DFT results

formula & system & theory & remark & result \\
\hline
amorphous mixed oxide of indium, gallium and zinc in the atomic proportions 3:2:1 & Ga atom (neighbours O at 1.81, 1.82, 1.84 and 1.91 Å; nearest metal In at 2.98 Å), defect-free, melt-quenched sample 8 & r²SCAN & not checked against measurements; a learned potential made the glass & initial-state Ga 1s core-level binding energy shift relative to the Ga average in the defect-free film -0.04 eV \\
amorphous Ga$_{2}$O$_{3}$ (a-Ga$_{2}$O$_{3}$) & Ga atom (bonded to 5 O; 3.00 Å from the defect) at an O vacancy holding one H (charge -1; as H on metal; the missing O was bonded to 3 Ga; nearest metals Ga at 2.0 Å, Ga at 2.0 Å, Ga at 2.6 Å, Ga at 2.7 Å and Ga at 3.0 Å) & r²SCAN & not checked against measurements; a learned potential made the glass; metals trap two of the electrons; without the cell's charged background, about 0.2 eV higher per unit of positive charge; with the core hole its sign may differ & initial-state Ga 1s core-level binding energy shift relative to the Ga average in the defect-free film -0.23 eV; defect-induced initial-state shift in the Ga 1s binding energy of the same atom -0.11 eV \\
non-crystalline Ga-Zn oxide of metal composition Ga:Zn = 5:1 & Ga atom (bonded to 4 O and 1 H; to 5 O without the defect; 2.13 Å from the defect) at an O vacancy holding two H (charge 0; as two H on metals; the missing O was bonded to 3 Ga; nearest metals Ga at 1.8 Å, Ga at 2.1 Å, Ga at 2.2 Å, Ga at 3.1 Å and Zn at 3.4 Å) & r²SCAN & not checked against measurements; a learned potential made the glass; with the core hole its sign may differ & initial-state Ga 1s core-level binding energy shift relative to the Ga average in the defect-free film 0.48 eV; defect-induced initial-state shift in the Ga 1s binding energy of the same atom 0.43 eV \\
non-crystalline In-Ga oxide of metal composition In:Ga = 1:2 & Ga atom (bonded to 4 O; 3.40 Å from the defect) at an O vacancy holding two H (charge 0; as two H on metals; the missing O was bonded to 2 In and 1 Ga; nearest metals Ga at 1.9 Å, Ga at 2.7 Å, In at 2.9 Å, Ga at 3.2 Å and In at 3.3 Å) & r²SCAN & not checked against measurements; a learned potential made the glass; with the core hole its sign may differ & initial-state Ga 1s core-level binding energy shift relative to the Ga average in the defect-free film 0.14 eV; defect-induced initial-state shift in the Ga 1s binding energy of the same atom -0.27 eV \\
non-crystalline In-Ga oxide of metal composition In:Ga = 1:5 & Ga atom (bonded to 5 O; 3.14 Å from the defect) at interstitial H (charge +1; as a hydroxyl; nearest metals Ga at 2.4 Å, Ga at 2.6 Å, Ga at 2.7 Å, In at 2.8 Å and In at 2.9 Å) & r²SCAN & not checked against measurements; a learned potential made the glass; without the cell's charged background, about 0.2 eV higher per unit of positive charge; with the core hole its sign may differ & initial-state Ga 1s core-level binding energy shift relative to the Ga average in the defect-free film 0.21 eV; defect-induced initial-state shift in the Ga 1s binding energy of the same atom 0.00 eV \\
non-crystalline Ga-Zn oxide of metal composition Ga:Zn = 2:1 & Ga atom (bonded to 4 O; 3.81 Å from the defect) at interstitial H (charge -1; as a hydroxyl; nearest metals Ga at 2.4 Å, Zn at 2.5 Å, Ga at 2.7 Å, Zn at 2.8 Å and Ga at 2.9 Å) & r²SCAN & not checked against measurements; a learned potential made the glass; metals trap two of the electrons; includes a lasting rearrangement of the glass; without the cell's charged background, about 0.2 eV higher per unit of positive charge; with the core hole its sign may differ & initial-state Ga 1s core-level binding energy shift relative to the Ga average in the defect-free film -0.73 eV; defect-induced initial-state shift in the Ga 1s binding energy of the same atom -0.07 eV \\
amorphous In-Ga-Zn oxide (In:Ga:Zn = 1:4:1) & Ga atom (bonded to 4 O; 2.78 Å from the defect) at interstitial H (charge -1; as H on metal; nearest metals In at 1.7 Å, Ga at 2.6 Å, In at 2.7 Å, Ga at 2.8 Å and Zn at 2.8 Å) & r²SCAN & not checked against measurements; a learned potential made the glass; usually not the lowest form at this charge; without the cell's charged background, about 0.2 eV higher per unit of positive charge; with the core hole its sign may differ & initial-state Ga 1s core-level binding energy shift relative to the Ga average in the defect-free film 0.04 eV; defect-induced initial-state shift in the Ga 1s binding energy of the same atom -0.41 eV \\
amorphous mixed oxide of indium, gallium and zinc in the atomic proportions 2:3:1 & Ga atom (bonded to 4 O; 3.24 Å from the defect) at an O vacancy holding two H (charge +2; as one H on metal and a hydroxyl; the missing O was bonded to 1 In and 2 Ga; nearest metals Ga at 1.8 Å, In at 2.2 Å, Ga at 2.5 Å, Ga at 3.4 Å and Ga at 3.8 Å) & r²SCAN & not checked against measurements; a learned potential made the glass; without the cell's charged background, about 0.2 eV higher per unit of positive charge; with the core hole its sign may differ & initial-state Ga 1s core-level binding energy shift relative to the Ga average in the defect-free film 0.03 eV; defect-induced initial-state shift in the Ga 1s binding energy of the same atom -0.09 eV \\
amorphous mixed oxide of indium, gallium and zinc in the atomic proportions 1:2:1 & Ga atom (bonded to 4 O; 3.26 Å from the defect) at an O vacancy holding two H (charge +2; as one H on metal and a hydroxyl; the missing O was bonded to 1 In, 1 Ga and 1 Zn; nearest metals Zn at 1.9 Å, Ga at 2.1 Å, In at 2.9 Å, Ga at 3.3 Å and Ga at 3.3 Å) & r²SCAN & not checked against measurements; a learned potential made the glass; without the cell's charged background, about 0.2 eV higher per unit of positive charge; with the core hole its sign may differ & initial-state Ga 1s core-level binding energy shift relative to the Ga average in the defect-free film -0.05 eV; defect-induced initial-state shift in the Ga 1s binding energy of the same atom -0.06 eV \\
a-InGaZnO$_{4}$ model prepared by cooling at 3 K/ps & Ga atom (bonded to 4 O; 3.96 Å from the defect) at interstitial H (charge +1; as a hydroxyl; nearest metals Ga at 2.4 Å, Zn at 2.5 Å, In at 2.6 Å, In at 3.1 Å and Zn at 3.1 Å) & r²SCAN & not checked against measurements; a learned potential made the glass; without the cell's charged background, about 0.2 eV higher per unit of positive charge; with the core hole its sign may differ & initial-state Ga 1s core-level binding energy shift relative to the Ga average in the defect-free film 0.27 eV; defect-induced initial-state shift in the Ga 1s binding energy of the same atom 0.06 eV \\